We ran AK13 on NOIF4 (I4cm, no. 108) (under 1 GPa) (remark: doubtful) and found that its m_e* is 3.60 m0.